First-principles data

NiCu3Al6 [P3m1], neutral copper monovacancy (V_Cu) (site 3 of 3), supercell of 30 atoms by r2SCAN-L -> density of states N(E) averaged over approximately E_F ± 0.4 eV 0.247 states/eV per atom
Ba2La2CoTe2O12 [R-3], neutral O vacancy (next to 1 Te), 38-atom cell by r2SCAN -> calculated maximum gap around the Fermi energy 1.160 eV, calculated ε(lowest unoccupied) − ε(highest occupied) 1.160 eV
La3ScLu4S12 [Pm] by HSE06 (remark: doubtful: it includes the strain energy of another functional's geometry) -> enthalpy of mixing ΔH_mix from the Pnma end members LaLuS3 and ScLuS3 9.713 meV atom⁻¹
Hf2WCr3 [R-3m] by PBEsol -> second-order elastic constant C33 336.9 GPa, second-order elastic constant C44 78.09 GPa, isotropic Poisson ratio (VRH) 0.333
Be2SeTe [P-4m2] by r2SCAN -> calculated maximum gap around the Fermi energy 2.289 eV, calculated ε(lowest unoccupied) − ε(highest occupied) 2.289 eV
GdCuGe [P6_3/mmc], tin-for-germanium substitution (Sn_Ge), sublattice concentration 1/8 by PBEsol+SOC -> density of states N(E) averaged over approximately E_F ± 0.4 eV 0.553 states/eV per atom, M_tot per cell 55.98 μB, largest on-site spin moment 6.761 μB, largest orbital moment magnitude on any atom 0.051 μB
ZnAlPS(11-20) [R3m], slab thickness = 13.4 Å by HSE06 -> surface energy σ 0.7 J m⁻²
NbV2Ga2 [C2/m], neutral niobium monovacancy (v_Nb), 30-atom host supercell, chemical potentials taken from the elemental phases by PBEsol -> defect formation enthalpy ΔH_f 2.4 eV